Formula, Case, Theory, Remark, Result
clean (111) surface of copper, "O atom (in C4CoO4; bonded to C; O-C 1.16 Å; one of 6 alike) of reacted Co2(CO)8 (split into 2 × C4CoO4 (on Cu)), surface coverage 1.14 nm⁻²", PBEsol ΔSCF on r2SCAN+rVV10 geometries, not checked against measurements; other products may be lower, "core-level O 1s binding-energy shift (relative to O bonded to C in gaseous Co2(CO)8, a mean over 6 such atoms, after adding the adsorbate-free surface's work function) -3.26 eV"
a-In-Ga-O (cation ratio In:Ga = 1:5), "O atom (neighbours Ga at 1.88 Å (which has 4 O), Ga at 1.92 Å (4 O), In at 2.25 Å (5 O); H at 2.25 Å; 2.25 Å from the defect) at interstitial H (charge -1; as H on metal; nearest metals Ga at 1.7 Å, In at 1.8 Å, Ga at 2.3 Å, In at 2.8 Å and Ga at 3.6 Å)", r2SCAN ΔSCF, "not checked against measurements; a learned potential made the glass; usually not the lowest form at this charge; without the cell's charged background, about 0.2 eV higher per unit of positive charge", core-level O 1s binding-energy shift (relative to its element's mean in the defect-free film) -0.40 eV